Fe$_{7}$Pb$_{7}$F$_{34}$ (C2/m) by DFT-HSE06 (remark: not the ground state) -> energy of formation -2.56 eV per atom
Cu$_{2}$InAlS$_{2}$Se$_{2}$ (P1) by rSCAN (remark: doubtful: it includes the strain energy of another functional's geometry) -> energy of formation -0.73 eV per atom
AgYF$_{4}$ (P4/mmm) by vdW-DF-C09 (remark: doubtful: it includes the strain energy of another functional's geometry) -> energy of formation -3.26 eV per atom
ZrSeS (P-4m2) by MS-B86bl (remark: doubtful: it includes the strain energy of another functional's geometry) -> energy of formation -1.44 eV per atom